First-principles data

PBE run on CoIr (P4/nmm), P4/nmm order with 50% unlike pairs (remark: doubtful) finished: total energy with respect to the P4/nmm configuration with 17% unlike-atom pairs = 0.269 meV/atom